Simulation summary

| compound | space group | case | functional | remark | result |
|---|---|---|---|---|---|
| aqueous In–P oxidation reaction between Cl2 and the In(OH)2(H2O)–PH2 molecular cluster model of InP | - | 3 additional explicit water molecules, 1 M etchant, stepwise oxidation | r2SCAN-D4/SMD//B3LYP-D4 | this method missed its lab check; includes the metal's uptake of water; the metal may hold too few waters | ΔG of the reactant complex vs. separated reactants (25 °C) -3.9 kJ mol⁻¹; Gibbs energy of the intermediate relative to the separated reactants (with the bond whole and no new group other than water on the metal after the oxidant has split, 25 °C) -237.4 kJ/mol; Gibbs energy at 25 °C of the second transition state, where the indium–phosphorus bond breaks, referenced to infinitely separated reactants -226.8 kJ mol⁻¹; relative Gibbs energy of the post-reaction complex (25 °C, separated reactants as zero) -358.2 kJ mol⁻¹ |
| In-doped wurtzite GaN with In on 25% of cation sites | - | σ = 0, single SQS configuration, Ga36In12N48 | LDA | not checked against measurements | ε⊥^S (static, E ⊥ c) 10.64; static dielectric constant along c at fixed strain 11.78 |
| W | Im-3m | aluminum diffusion by exchange with a vacancy, substituting for W, as a complex with a vacant W site | RPBE on r2SCAN geometries | not checked against measurements | migration barrier in all three dimensions 1.88 eV; highest saddle-point energy for solute jumps, relative to the most stable solute–vacancy pair 0.54 eV; vacancy–solute binding energy, positive for attraction 0.22 eV |
| P_Al substitution at the CSL Σ7 (321)[-111] symmetric tilt boundary in RuAl (CsCl structure) | - | on an Al site at a distance of 2.9 Å from the grain boundary plane, 1 solute atom per 1.00 nm² of boundary | r2SCAN | not checked against measurements | solute segregation energy, referenced to a substitutional site in bulk RuAl (negative values favour segregation) 0.04 eV |
| CH3CH(CH3)O(ads) → CH3C(CH3)O(ads) + H(ads) on the Rh(111) surface | - | - | r2SCAN+rVV10//rev-vdW-DF2 | not checked against measurements; the slab's lower magnetic state isn't used | reaction energy for separately adsorbed reactants and products -0.17 eV |
| NiSi | Pnma | Sn on Si's site | RPBE + defect scattering theory | not checked against measurements | direction-averaged residual resistivity per atomic percent in the dilute limit 1.72 μΩ cm per at.% |
| InGaZnO4 with an amorphous structure | - | O atom (neighbours Ga at 1.96 Å (which has 4 O), In at 2.12 Å (5 O), Zn at 2.16 Å (4 O), In at 2.23 Å (5 O); 2.07 Å from the defect) at an O vacancy holding one H (charge -1; as H on metal; the missing O was bonded to 1 In, 2 Ga and 1 Zn; nearest metals Ga at 1.8 Å, Ga at 2.1 Å, In at 2.3 Å, Zn at 2.4 Å and In at 3.7 Å) | HSE06 ΔSCF on r2SCAN geometries | not checked against measurements; a learned potential made the glass; metals trap two of the electrons, and in HSE06 such forms are almost never as stable as charge +1; without the cell's charged background, about 0.2 eV higher per unit of positive charge | O 1s core-level shift (CLS) from the mean O binding energy in the pristine film 0.67 eV |
| wurtzite ZnO(0001) capacitor with short-circuited Ir(111) electrodes | - | 8-cation-layer film, fcc Ir electrodes strained to the film's lattice, monodomain, sharp interfaces | r2SCAN+rVV10 | not checked against measurements; carriers spilled into the film in r2SCAN+rVV10, so barriers and fields reflect a pinned band edge, not the interface | out-of-plane zero-field polarization of the structure at the film center, relative to the layered hexagonal phase 87.7 μC/cm²; D (mid-film) 90.0 μC/cm² |
| gas-phase fragmentation of the RhFCl⁻ anion to RhF⁻ and atomic chlorine | - | - | ωB97M-V//ωB97X-D3(BJ) | not checked against measurements; a ground state's spin is unsure | energy of dissociation at 0 K 5.28 eV |
| gas-phase protolysis Ru(EtCp)(dmpd) + HCOOH → Ru(EtCp)(HCOO) + Hdmpd | - | Hdmpd: 2,4-dimethyl-1,3-pentadiene, dmpd: 2,4-dimethylpentadienyl | ωB97M-V//ωB97X-D3(BJ) | - | Eckart κ(T) for the highest transition state at T = 100 °C 1; Eckart κ(T) for the highest transition state at T = 200 °C 1; Eckart κ(T) for the highest transition state at T = 300 °C 1; Eckart κ(T) for the highest transition state at T = 400 °C 1 |
| Ta at the Σ11 (113)[1-10] symmetric tilt grain boundary in fcc Cu | - | substituting for Cu 1.2 Å from the boundary plane, one solute atom per 0.85 nm² | r2SCAN | this method missed its lab check | segregation energy ΔE_seg from a bulk Cu substitutional site (negative if bound) -0.10 eV |
| asymmetric 41.0° grain boundary (1 -11 7)/(3 -3 1) (Σ57) in fluorite NiSi2 | - | - | r2SCAN | - | distance from the center of the largest interstitial hole to the nearest nucleus 2.50 Å |
| Si–O bond scission in aqueous Si(OH)2F-OSiH3, a molecular model of SiO2, by H2O with the aid of H2SO4 | - | 3 more waters included explicitly, 1 mol dm⁻³ etchant with its components already associated, proceeds associatively, not by the lowest path found | r2SCAN-D4/SMD//B3LYP-D4 | this method missed its lab check | activation free energy at 25 °C (largest rise from the reactants or any earlier minimum) 62.1 kJ mol⁻¹ |
| Pca2₁ ZrO2 with 3.12% Sc on cation sites and 1.56% F on anion sites | - | at zero stress, one Zr31ScO63F SQS realization, spatially uniform switching, roles of polar and spacer layers exchanged | r2SCAN+rVV10 | not checked against measurements | end-point energy difference of the switching path (final minus initial) at fixed dopant arrangement 16.3 meV per formula unit; Ps = ΔP/2 along the c axis 52.6 μC/cm² |
| first transition state in the aqueous cleavage of the Si-N bond of Si(NHSiH3)(OSiH3)(OH)-NHSiH3 (a cluster model of silicon oxynitride) by water (helped by H3PO4) | - | 3 further explicit waters, etchant at 1 mol/L, associative path; at this point: Si-O forms | B3LYP-D4/C-PCM | - | Si-N bond distance (bond to the leaving group) 1.827 Å; modulus of the imaginary frequency ωi 86 cm^-1; bond-forming Si–O distance 2.442 Å; attack angle relative to the bond to the leaving group 75 ° |
| gas-phase reaction POF3 → PF3 + O | - | - | rev-vdW-DF2//PBE0-D3(BJ) | not checked against measurements | molar enthalpy of reaction at 298 K 553.6 kJ mol⁻¹ |
| Si(111) covered by 1 ML H (one per top Si atom) | - | etch step (*Si)3SiH + HBr(g) → (*Si)2SiHBr + *SiH (HBr breaking the Si-Si back bond), simulation cell with a 1.15 nm² cross-section parallel to the surface | transition-state theory on ωB97M-V//r2SCAN+rVV10 | r2SCAN+rVV10 missed its lab check on barriers | log10 of the reaction rate per free site (s⁻¹) from the gas at 1 Torr and 25 °C -24.2; log10 of the reaction rate per free site (s⁻¹) from the gas at 1 Torr and 250 °C -12.5; log10 of the reaction rate per free site (s⁻¹) from the gas at 1 Torr and 600 °C -6.1; log10 of the surface reaction rate constant in s⁻¹ at 25 °C, from the adsorbed state -16.6 |
| hydroxylated α-quartz SiO2(0001) surface with a geminal silanol density of 9.7 OH/nm² | - | etch step (*O)2Si(OH)2 + HBr(g) → (*O)2SiBr(OH) + H2O(g) (HBr replacing OH), simulation cell with a 1.44 nm² cross-section parallel to the surface | r2SCAN+rVV10 | - | length of the Si–Br bond formed in the reaction, in the product geometry 2.22 Å |
| indium gallium oxide (amorphous, 1 In per 1 Ga) | - | O atom (bonded to 1 In and 2 Ga at 1.83 to 2.22 Å), pristine structure from quench run 3 | LAK on r2SCAN geometries | such values missed their lab check; a learned potential made the glass | C_Q(¹⁷O) 5.46 MHz |
| Ru (0001), bare | - | reaction Hf(OtBu)4 → C16H35HfO4* + H* (by C-H scission; Hf(OtBu)4 = tetrakis(tert-butoxo)hafnium) at a full inhibitor layer of acetylacetone (enol) (bound by Hacac → C5H7O2* + ½ H2; 2.5 per nm²), less one molecule per cell,, cell footprint 1.57 nm² | r2SCAN+rVV10 | - | reacting C-H distance at the transition state 1.62 Å; reacting H-Ru distance at the transition state 1.72 Å; reacting C-Ru distance at the transition state 2.28 Å |
| indium zinc oxide (amorphous, 1 In per 2 Zn) | - | Zn atom (neighbours O at 1.92, 1.93 and 1.98 Å; nearest metal Zn at 2.72 Å; 2.02 Å from the defect) at an O vacancy (charge +1; the missing O was bonded to 4 Zn; nearest metals Zn at 1.9 Å, Zn at 1.9 Å, Zn at 2.0 Å, Zn at 2.4 Å and Zn at 3.4 Å) | HSE06 on r2SCAN geometries | not checked against measurements; a learned potential made the glass; it may ionize in a larger cell; the isotropic part lacks core polarization; this form is never the stable one in HSE06 | Fermi contact term a_iso for ⁶⁷Zn 132 MHz; ⁶⁷Zn HFC tensor principal value of least magnitude 124 MHz; intermediate-magnitude principal value of the ⁶⁷Zn hyperfine tensor 126 MHz; largest-magnitude principal value of the ⁶⁷Zn hyperfine tensor 146 MHz |
| alpha-AlF3 | R-3c | O on F's site | HSE06 | not checked against measurements | emission bandwidth at room temperature for electron capture by a center of charge 0 0.96 eV |
| 180° domain wall on the (21-30) plane in wurtzite Zn0.667Mg0.333O | - | kinked IDB*, kink spacing 2½ cells, migrating by kink motion, single random configuration of 216 sites | HSE06 on r2SCAN+rVV10 geometries | not checked against measurements | wall energy 148 mJ/m² |
| polar orthorhombic (Pca21) HfO2 with Al on 6.25% of the cation sites and Nb on 6.25% of the cation sites | - | stress-free, one quasi-random Hf28Al2Nb2O64 cell, uniform polarization reversal with oxygen crossing the cation planes, through Pbcm | PBEsol | the same calculation in r2SCAN+rVV10 missed its lab check; real films switch at far lower fields | ideal coercive field from the steepest point of the switching energy profile, forward 16.4 MV/cm; intrinsic coercive field from the maximum slope of the switching path, backward 15.7 MV/cm |
| one ruthenium atom incorporated on the niobium sublattice of NbSi2 at 0.7 Å below the silicon-terminated (10-12) face | - | - | rev-vdW-DF2 | - | Ru z-coordinate relative to the top atoms of the clean slab (positive towards vacuum) -1.00 Å; Ru off-centering distance 0.26 Å; minimum Ru–Si interatomic distance 2.42 Å; q_Bader(Ru) -0.74 e; maximum relaxation distance of any host atom 0.26 Å |
| gas-phase reaction SiH3(NH2) → SiH3 + NH2 | - | - | a collision-limit estimate on PBE0-D3(BJ) | not checked against measurements | common logarithm of an upper bound on the high-pressure-limit rate constant in s⁻¹ at 200 °C -27.6; common logarithm of an upper bound on the high-pressure-limit rate constant in s⁻¹ at 300 °C -19.7; common logarithm of an upper bound on the high-pressure-limit rate constant in s⁻¹ at 400 °C -14.2 |
| (0001) surface of β-Si3N4 with 6.0 OH and 6.0 NH groups per square nanometre | - | reaction O-[C3H9Si]* + MoO2Cl2 → O-MoOCl2(O[C3H9Si])* at a full inhibitor layer of (dimethylamino)trimethylsilane (bound by SiMe3(NMe2) + H* → SiC3H9* + C2H7N; 2.0 per nm²), cell footprint 1.50 nm² | r2SCAN+rVV10 | the slab has a lower form | shorter active Si-O distance in the transition state 1.77 Å; longer reacting Si-O distance at the transition state 2.48 Å; reacting Mo-O distance at the transition state 3.70 Å |
| amorphous-phase HfO2 | - | reaction Hf-O + HBr → Hf-Br + H-O of one molecule with one Hf-O bond, local geometry of one site picked for a low-energy final state: 2.08 Å bond from the attacked Hf (6 O ligands) to the leaving O (bound to 3 Hf, angles to the bond 111° and 139°) | PBE0-D3(BJ) on r2SCAN+rVV10 geometries | the same calculation in r2SCAN+rVV10 missed its lab check on reaction energies; a learned potential made the glass; other bonds change too; the search is unsure in glasses with a metal; the molecule falls apart with no barrier | reaction energy ΔE referenced to the isolated molecule and the bare glass, negative if favorable -0.51 eV |
| antipolar orthorhombic (Pbca) ZrO2 with Ga on 3.12% of the cation sites and Nb on 3.12% of the cation sites | - | stress-free, one quasi-random Zr30GaNbO64 cell | r2SCAN+rVV10 | not checked against measurements | computed energy gap (counting any defect levels) 3.6 eV |
| 2H-MoTe2 (space group P63/mmc) with Ta replacing 3.12% of the Mo atoms (4.1×10²⁰ cm⁻³) | - | layered bulk, neutral dopants in a periodic supercell, undoped r2SCAN+rVV10 lattice parameters, without SOC | LAK on r2SCAN+rVV10 geometries | the same calculation in HSE06 missed its lab check; the sampled k-points may miss some valleys | m*_opt (holes) 1.13 m_e; unscreened plasma frequency 0.703 eV |
| monoclinic (P21/c) Hf0.5Zr0.5O2 with Lu on 6.25% of the cation sites and compensating vacancies on 1.56% of the O sites | - | clamped to the polar phase's (001) plane at +2% biaxial strain, in its own lowest orientation, one quasi-random Hf15Zr15Lu2O63 cell | LDA | not checked against measurements | smallest of the three pseudocubic lattice parameters 5.103 Å; intermediate pseudocubic lattice parameter 5.107 Å; longest pseudocubic lattice constant 5.305 Å |
| gaseous Cd(OMe)2 | - | - | PBE0-D3(BJ) | - | total dipole moment 1.08 D; HOMO level -7.21 eV; computed HOMO-LUMO energy gap 5.75 eV; E_ZPVE 215.0 kJ mol⁻¹; S⦵(298 K) 376 J/(mol K); harmonic wavenumber of the strongest infrared band 1116 cm^-1 |